First-principles data

[DFT-HSE06] trigonal Co5Fe6Ni in #164: computed VBM–CBM gap = 0.0 eV
[DFT-HSE06] Ag3BiS2Se2 in P1: computed VBM–CBM gap = 0.0 eV